First-principles data

Formula & Theory & Calculated least direct gap [eV] \\
\hline
TlSe-type thallium indium telluride & HSE06 & 1.08 \\